First-principles data

## AgB2S4O16 [P-1]
r²SCAN shifted to the HSE06 gap results
refractive index at 589 nm for light polarized at 40° to a: 1.59
refractive index n at 34° from [010] (λ = 589 nm): 1.72
refractive index (589 nm, 48° from c): 1.81

## Ba₂CuZnFe₂F₁₄ [C2/c, monoclinic]
HSE06 results
calculated minimum direct band gap: 5.07 eV